First-principles data

N12 gives Br2 K1 Tl1 (R-3m) (in the unit cell of KTlI2) an elastic stiffness c33 of 12.25 GPa, an elastic stiffness c44 of 2.75 GPa, an isotropic Poisson ratio (VRH) of 0.214, a polycrystalline longitudinal sound velocity of 1.596 km/s, a polycrystalline transverse sound velocity of 0.962 km/s and a θ_D from elastic constants of 89.33 K.

DFT (PBEsol) predicts that Sc3CoGa3Ge2 (P-62m) has an elastic stiffness c33 of 202.4 GPa, an elastic stiffness c44 of 97.35 GPa, an isotropic Poisson ratio (VRH) of 0.213, a polycrystalline longitudinal sound velocity of 5.828 km/s, a polycrystalline transverse sound velocity of 3.518 km/s and a θ_D from elastic constants of 456.7 K.

LDA+SOC predicts that Bi2 Ca2 Cs1 K1 (P4mm) has an elastic stiffness c33 of 30.54 GPa, an elastic stiffness c44 of 4.40 GPa, an isotropic Poisson ratio (VRH) of 0.317, a polycrystalline longitudinal sound velocity of 2.545 km/s, a polycrystalline transverse sound velocity of 1.319 km/s and a θ_D from elastic constants of 128.8 K.

hybrid DFT (HSE06) predicts that Mg1 Se4 Y2 (I-4) has an elastic stiffness c33 of 31.96 GPa, an elastic stiffness c44 of 8.69 GPa and an isotropic Poisson ratio (VRH) of 0.394.